| Crystal | Space group | Method | Result |
|---|---|---|---|
| AgGa$_{8}$ intermetallic | I4/mmm, #139 | DFT (r2SCAN) | mean Bader basin volume (Ag) 18.6 Å³; mean Bader basin volume (Ga) 17.5 Å³ |
| IrHfBa2O6 | No. 225 | DFT (r2SCAN) | mean Bader basin volume (Ba) 21.2 Å³; mean Bader basin volume (Hf) 9.7 Å³; mean Bader basin volume (Ir) 11.9 Å³; mean Bader basin volume (O) 12.1 Å³ |
| Mg3InGa12 | P4/mmm | DFT (r2SCAN) | mean Bader basin volume (Mg) 6.3 Å³; mean Bader basin volume (In) 21.1 Å³; mean Bader basin volume (Ga) 21.2 Å³ |
| Ba$_{2}$PdZn$_{3}$Ga$_{4}$ intermetallic | P$\bar{4}$m2, #115 | DFT (r2SCAN) | mean Bader basin volume (Ba) 26.0 Å³; mean Bader basin volume (Pd) 22.8 Å³; mean Bader basin volume (Zn) 19.5 Å³; mean Bader basin volume (Ga) 21.3 Å³ |
| CeNCl | R$\bar{3}$m, #166 | r²SCAN+rVV10 | mean Bader basin volume (Ce) 17.0 Å³; mean Bader basin volume (N) 14.2 Å³; mean Bader basin volume (Cl) 29.9 Å³ |
| C$_{16}$H$_{24}$N$_{6}$O$_{8}$ | P$\bar{1}$, #2 | r²SCAN+rVV10 | mean Bader basin volume (C) 7.9 Å³; mean Bader basin volume (H) 4.7 Å³; mean Bader basin volume (O) 16.7 Å³; mean Bader basin volume (N) 12.9 Å³ |
| C$_{17}$H$_{12}$ClNO$_{2}$ | P$\bar{1}$, #2 | r²SCAN+rVV10 | mean Bader basin volume (C) 10.0 Å³; mean Bader basin volume (H) 5.8 Å³; mean Bader basin volume (O) 15.7 Å³; mean Bader basin volume (N) 12.3 Å³; mean Bader basin volume (Cl) 31.0 Å³ |
| Ca$_{2}$MgPt$_{3}$Zn$_{4}$ intermetallic | P$\bar{4}$m2, #115 | DFT (r2SCAN) | mean Bader basin volume (Ca) 13.6 Å³; mean Bader basin volume (Mg) 6.5 Å³; mean Bader basin volume (Pt) 28.7 Å³; mean Bader basin volume (Zn) 17.0 Å³ |
| Ti$_{2}$Ni$_{4}$Ga$_{3}$ intermetallic | C2/m, #12 | DFT (r2SCAN) | mean Bader basin volume (Ti) 9.9 Å³; mean Bader basin volume (Ni) 13.8 Å³; mean Bader basin volume (Ga) 14.1 Å³ |
| Au$_{5}$Zn$_{2}$Al$_{2}$ intermetallic | C2/m, #12 | DFT (r2SCAN) | mean Bader basin volume (Au) 22.9 Å³; mean Bader basin volume (Zn) 11.2 Å³; mean Bader basin volume (Al) 6.6 Å³ |
| C$_{8}$H$_{5}$NO$_{5}$ | P2$_{1}$/c, #14 | r²SCAN+rVV10 | mean Bader basin volume (C) 8.5 Å³; mean Bader basin volume (H) 5.5 Å³; mean Bader basin volume (O) 15.4 Å³; mean Bader basin volume (N) 7.6 Å³ |
| Sr$_{2}$TiS$_{8}$O$_{28}$ | P2$_{1}$/c, #14 | DFT (r2SCAN) | mean Bader basin volume (Sr) 17.0 Å³; mean Bader basin volume (Ti) 6.8 Å³; mean Bader basin volume (S) 3.8 Å³; mean Bader basin volume (O) 16.2 Å³ |
| La$_{8}$Co$_{4}$Ag intermetallic | C2/m, #12 | DFT (r2SCAN) | mean Bader basin volume (La) 32.2 Å³; mean Bader basin volume (Co) 23.5 Å³; mean Bader basin volume (Ag) 31.0 Å³ |
| ErGa$_{2}$ intermetallic | P6/mmm, #191 | DFT (r2SCAN) | mean Bader basin volume (Er) 17.2 Å³; mean Bader basin volume (Ga) 21.6 Å³ |
| SrRh2GeAs | I4mm | DFT (r2SCAN) | mean Bader basin volume (Sr) 18.0 Å³; mean Bader basin volume (Rh) 19.1 Å³; mean Bader basin volume (Ge) 18.7 Å³; mean Bader basin volume (As) 21.0 Å³ |
| CaMn$_{4}$Si$_{5}$O$_{15}$ | P$\bar{1}$, #2 | r²SCAN+U | mean Bader basin volume (Ca) 11.7 Å³; mean Bader basin volume (Mn) 10.5 Å³; mean Bader basin volume (Si) 2.8 Å³; mean Bader basin volume (O) 15.2 Å³ |
| La$_{2}$CoPN | P2$_{1}$/m, #11 | DFT (r2SCAN) | mean Bader basin volume (La) 21.6 Å³; mean Bader basin volume (Co) 14.1 Å³; mean Bader basin volume (P) 26.2 Å³; mean Bader basin volume (N) 14.6 Å³ |
| Ti3VS6 | R-3 | DFT (r2SCAN) | mean Bader basin volume (Ti) 9.1 Å³; mean Bader basin volume (V) 10.2 Å³; mean Bader basin volume (S) 23.4 Å³ |
| CaBi2F11 | Ibam | DFT (r2SCAN) | mean Bader basin volume (Ca) 11.8 Å³; mean Bader basin volume (Bi) 12.6 Å³; mean Bader basin volume (F) 15.3 Å³ |
| Sr$_{4}$Pt$_{3}$Bi$_{8}$ intermetallic | P$\bar{4}$m2, #115 | r²SCAN+rVV10 | mean Bader basin volume (Sr) 19.6 Å³; mean Bader basin volume (Pt) 25.5 Å³; mean Bader basin volume (Bi) 36.5 Å³ |
| Pt$_{3}$In$_{5}$Sn intermetallic | C2/c, #15 | DFT (r2SCAN) | mean Bader basin volume (Pt) 25.6 Å³; mean Bader basin volume (In) 19.8 Å³; mean Bader basin volume (Sn) 21.4 Å³ |
| Ba5As2OSe | Cmc21 | r²SCAN+rVV10 | mean Bader basin volume (Ba) 29.5 Å³; mean Bader basin volume (As) 46.1 Å³; mean Bader basin volume (O) 18.3 Å³; mean Bader basin volume (Se) 42.3 Å³ |
| Y$_{2}$Zn$_{2}$Sn intermetallic | Cmmm, #65 | DFT (r2SCAN) | mean Bader basin volume (Y) 17.2 Å³; mean Bader basin volume (Zn) 21.4 Å³; mean Bader basin volume (Sn) 34.6 Å³ |
| C3H4CuN3S | P21/c | r²SCAN+rVV10 | mean Bader basin volume (Cu) 13.4 Å³; mean Bader basin volume (C) 8.0 Å³; mean Bader basin volume (N) 11.1 Å³; mean Bader basin volume (H) 5.6 Å³; mean Bader basin volume (S) 24.3 Å³ |
| Ca3Au2Zn | P4/mmm | DFT (r2SCAN) | mean Bader basin volume (Ca) 14.3 Å³; mean Bader basin volume (Au) 34.0 Å³; mean Bader basin volume (Zn) 31.7 Å³ |
| vanadium tungsten silicide (V$_{5}$W$_{5}$Si$_{6}$) | Cm, #8 | DFT (r2SCAN) | mean Bader basin volume (V) 10.2 Å³; mean Bader basin volume (W) 15.6 Å³; mean Bader basin volume (Si) 14.9 Å³ |
| Ba$_{4}$Sb$_{2}$N | I4/mmm, #139 | r²SCAN+rVV10 | mean Bader basin volume (Ba) 29.4 Å³; mean Bader basin volume (Sb) 58.9 Å³; mean Bader basin volume (N) 18.7 Å³ |
| radium silver chloride (RaAg$_{6}$Cl$_{8}$) | R$\bar{3}$, #148 | r²SCAN+rVV10 | mean Bader basin volume (Ag) 20.7 Å³; mean Bader basin volume (Ra) 30.5 Å³; mean Bader basin volume (Cl) 27.3 Å³ |
| CaPt$_{4}$In$_{6}$ intermetallic | I$\bar{4}$2m, #121 | DFT (r2SCAN) | mean Bader basin volume (Ca) 14.9 Å³; mean Bader basin volume (Pt) 24.9 Å³; mean Bader basin volume (In) 21.6 Å³ |
| tantalum molybdenum carbide (TaMoC) | P3m1, #156 | DFT (r2SCAN) | mean Bader basin volume (Ta) 14.0 Å³; mean Bader basin volume (Mo) 15.3 Å³; mean Bader basin volume (C) 10.1 Å³ |
| Zr2Ni3 | Fdd2 | DFT (r2SCAN) | mean Bader basin volume (Zr) 14.2 Å³; mean Bader basin volume (Ni) 15.6 Å³ |
| lanthanum gold aluminum silicide (LaAu$_{4}$Al$_{8}$Si) | P4mm, #99 | DFT (r2SCAN) | mean Bader basin volume (La) 21.9 Å³; mean Bader basin volume (Au) 37.0 Å³; mean Bader basin volume (Al) 8.2 Å³; mean Bader basin volume (Si) 26.8 Å³ |